DFT results

DFT (r2SCAN) predicts that Sc2NpPuO8 (Cmmm) has an effective density of states at the valence band edge at room temperature of 4.6e+20 cm⁻³, an energy separation to the next valence band of the same spin of 0.24 eV and a magnitude of the VBM offset between spin channels of 1.28 eV.
DFT (r2SCAN) predicts that NaAmMo2O8 (I-4) has an effective density of states at the valence band edge at room temperature of 2.8e+21 cm⁻³, an energy separation to the next valence band of the same spin of 0.00 eV and a magnitude of the VBM offset between spin channels of 1.76 eV.
DFT (r2SCAN) gives Ce4NpO10 (I4/mmm) an effective density of states at the valence band edge at room temperature of 1.6e+20 cm⁻³, an energy separation to the next valence band of the same spin of 0.19 eV and a magnitude of the VBM offset between spin channels of 1.96 eV.
r²SCAN+U+rVV10 gives KBiMnCl6 (P-31c) an effective density of states at the valence band edge at room temperature of 9.2e+20 cm⁻³, an energy separation to the next valence band of the same spin of 0.00 eV and a magnitude of the VBM offset between spin channels of 0.38 eV.
DFT (r2SCAN) gives K3EuSi3O8(OH)2 (Pnma) an effective density of states at the valence band edge at room temperature of 5.7e+20 cm⁻³, an energy separation to the next valence band of the same spin of 0.00 eV and a magnitude of the VBM offset between spin channels of 0.76 eV.
r²SCAN+U gives Bi2CuFeO6 (R3) an effective density of states at the valence band edge at room temperature of 2.8e+20 cm⁻³, an energy separation to the next valence band of the same spin of 0.07 eV and a magnitude of the VBM offset between spin channels of 0.13 eV.
r²SCAN+U predicts that CeMnPuO6 (P42nm) has an effective density of states at the valence band edge at room temperature of 3.6e+19 cm⁻³, an energy separation to the next valence band of the same spin of 0.29 eV and a magnitude of the VBM offset between spin channels of 1.47 eV.
r²SCAN+rVV10 predicts that C2H2Cl2Cu2N3 (Pnna) has an effective density of states at the valence band edge at room temperature of 1.6e+20 cm⁻³, an energy separation to the next valence band of the same spin of 0.00 eV and a magnitude of the VBM offset between spin channels of 0.08 eV.
DFT (r2SCAN) predicts that Ba7Ag(BO3)6 (P-1) has an effective density of states at the valence band edge at room temperature of 3.3e+20 cm⁻³, an energy separation to the next valence band of the same spin of 0.14 eV and a magnitude of the VBM offset between spin channels of 0.20 eV.
r²SCAN+rVV10 gives YbOCl (R-3m) an effective density of states at the valence band edge at room temperature of 9.5e+19 cm⁻³, an energy separation to the next valence band of the same spin of 0.20 eV and a magnitude of the VBM offset between spin channels of 0.40 eV.
r²SCAN+U gives TlBe2CrF8 (R-3) an effective density of states at the valence band edge at room temperature of 7.9e+20 cm⁻³, an energy separation to the next valence band of the same spin of 0.19 eV and a magnitude of the VBM offset between spin channels of 0.01 eV.
DFT (r2SCAN) gives Sr2CePuO6 (P21/c) an effective density of states at the valence band edge at room temperature of 4.8e+20 cm⁻³, an energy separation to the next valence band of the same spin of 0.00 eV and a magnitude of the VBM offset between spin channels of 1.75 eV.